Calculated properties

With DFT-r2SCAN, we obtain for a (10-10) film of Y₃PSe₂ (about 14 Å thick ({211} on the underlying cubic axes), with Sc for the outermost Y) a work function of 3.63 eV. With DFT-HSE06, we obtain for cubic Ta₂WMn (110) (Fm3̄m) (4.4 Å film) a work function of 4.53 eV. Calculations on the (010) surface of Ta3W2Mo2 (P-1) (11.9 Å film) with r2SCAN+SOC (remark: doubtful: a label or description may not fit the structure that was computed) yield a work function of 4.41 eV. Calculations on tetragonal WFe₂Al (110) (P4/mmm) (16.1 Å film) with DFT-HSE06 yield a work function of 4.88 eV. Calculations on a (10-10) film of Rh2In2Sn (about 8 Å thick (on the ordered crystal's own axes)) with DFT-PBEsol yield a work function of 4.51 eV. Calculations on orthorhombic ScZrGa₄ (010) (Imm2) (9.8 Å film) with DFT-HSE06 yield a work function of 4.25 eV. Calculations on rhombohedral Sc₄Pd₂NiZn (112̄0) (R3̄m) (4.6 Å film) with DFT-PBEsol yield a work function of 3.39 eV. Calculations on a (11-20) film of CaNiSi₂ (about 8 Å thick (on the ordered crystal's own axes), with Ba for the outermost Ca) with SG4 yield a work function of 2.74 eV. With BEEF-vdW, we obtain for hexagonal Sc₃RuCo₂Sn₃ (101̄0) (P6̄2m) (12.8 Å film) a work function of 4.16 eV. Calculations on orthorhombic Sc₂ZrN₃ (001) (Immm) (4.8 Å film) with DFT-HSE06 (remark: doubtful) yield a work function of 2.14 eV. Calculations on a (110) film of WTiO₄ (about 7 Å thick ({100} on the underlying tetragonal axes)) with optPBE-vdW yield a work function of 4.99 eV. Calculations on the (10-10) surface of HgBi2 (P-3m1) (7.8 Å film) with DFT-HSE06 yield a work function of 4.22 eV. Calculations on orthorhombic Zr₆N₂O (001) (Pnnm) (9.7 Å film) with DFT (LDA) yield a work function of 3.25 eV. With r2SCAN+D3(BJ), we obtain for a sheet of rhombohedral HfBiTe (R3̄m) (3 layers) (remark: doubtful) a work function of 4.67 eV. Calculations on the (010) surface of TiRu6Al5 (Cmmm) (6.3 Å film) with DFT-HSE06 yield a work function of 4.75 eV. Calculations on tetragonal YGeS (100) (P4/nmm) (11.2 Å film) with DFT-r2SCAN yield a work function of 4.28 eV. With DFT-HSE06, we obtain for a (001)-oriented surface of cubic V (vanadium) (Pm3̄n) (4.1 Å film) a work function of 4.18 eV. When V (bcc, Im-3m) is measured, the work function is 4.09 eV (thermal work function). Calculations on tetragonal SrCa₂Al (110) (P4/mmm) (10.7 Å film) with vdW-DF3-opt2 yield a work function of 2.97 eV. Calculations on the (010) surface of PdIn2 (Fddd) (12.3 Å film) with DFT-r2SCAN yield a work function of 4.06 eV. With DFT-HSE06, we obtain for the (100) surface of VGa3 (I4/mmm) (5.5 Å film) (remark: doubtful: the cell may not be fully relaxed) a work function of 4.48 eV. Calculations on NiAs-type nickel polonide (101̄0) (10.8 Å film) with DFT-r2SCAN yield a work function of 4.37 eV. With DFT (LDA), we obtain for L21 NbCo₂Al (110) (8.3 Å film) (remark: doubtful) a work function of 4.71 eV. With DFT (LDA), we obtain for tetragonal Nb₅Mo₄Cu (101) (P4/mmm) (9.4 Å film) a work function of 3.38 eV. With r2SCAN+SOC, we obtain for the (100) surface of Ag2Sn (I4/mmm) (3.6 Å film) a work function of 4.21 eV.